DFT results

* La₃Au₈Al₃ [P1̄, triclinic], neutral missing Au atom (V_Au) (site 3 of 4), 28 atoms per supercell: HSE06 density of states within about 0.4 eV of the Fermi level 0.452 states/eV per atom
* Ga₃Al₂P₃Sb₂ [R3m, rhombohedral], Ge replacing Al (Ge_Al) (next to 4 P), 12.5% Ge doping: rVV10 density of states within about 0.4 eV of the Fermi level 0.104 states/eV per atom
* Ti₄AlCN₂ [P6₃/mmc, hexagonal]: PBEsol density of states within about 0.4 eV of the Fermi level 0.412 states/eV per atom
* HfRh6SiP3 [P-6]: PBEsol density of states within about 0.4 eV of the Fermi level 0.456 states/eV per atom, elastic constant C11 354.1 GPa, elastic constant C12 149.7 GPa, elastic constant C13 166.0 GPa, elastic constant C33 254.4 GPa, elastic constant C44 -8.19 GPa
* Ti₃HfCN₃ [Amm2, orthorhombic], neutral C self-interstitial (Cᵢ), 32 atoms per supercell: HSE06 density of states within about 0.4 eV of the Fermi level 0.266 states/eV per atom
* AuCu₃ [P6₃/mmc, hexagonal], Mn replacing Cu (Mn_Cu), sublattice concentration 1/18: PBEsol (remark: doubtful) density of states within about 0.4 eV of the Fermi level 0.355 states/eV per atom
* Ag₂Cu₃ [P4/nmm, tetragonal], Mg replacing Ag (Mg_Ag) (13-fold site), sublattice concentration 1/16: BEEF-vdW density of states within about 0.4 eV of the Fermi level 0.303 states/eV per atom
* Ta₂CrB₂ [P4/mbm, tetragonal], Mn replacing Cr (Mn_Cr), sublattice concentration 1/6: HSE06 density of states within about 0.4 eV of the Fermi level 0.163 states/eV per atom
* CaCoGa₄ [P2₁/m, monoclinic], neutral Ca self-interstitial (Caᵢ), 24 atoms per supercell: HSE06 density of states within about 0.4 eV of the Fermi level 0.303 states/eV per atom
* Mg2ZrIr3 [P2/m]: LDA density of states within about 0.4 eV of the Fermi level 0.318 states/eV per atom
* Mg₃Pt₃Zn₂ [P6₃/mcm, hexagonal], Ga replacing Zn (Ga_Zn), sublattice concentration 1/8: PBEsol density of states within about 0.4 eV of the Fermi level 0.373 states/eV per atom
* Cu₃Sn [P6₃/mmc, hexagonal], Nb replacing Sn (Nb_Sn), sublattice concentration 1/6: r2SCAN density of states within about 0.4 eV of the Fermi level 0.329 states/eV per atom